At the HSE06 level, Cu3Sn (space group P63/mmc) (r2SCAN structure) shows a mean Fermi velocity of 12.8 ×10⁵ m/s.
At the r²SCAN+rVV10 level, one H2 molecule in Si4O5N2 with an amorphous structure (at one cell's bottleneck, in a ring of 7 Si, 1 N and 6 O atoms, centred 1.79 Å from the nearest atom of the undisturbed glass, closest contact H to O 2.20 Å) (remark: a learned potential made the glass) shows a length of the hop over the barrier of 7.2 Å, a largest net move of an atom of the glass in the hop over the barrier of 0.1 Å, a barrier of that single hop from its shallower side (at coarser settings) of 0.84 eV and a barrier of that single hop from its deeper side (at coarser settings) of 0.97 eV.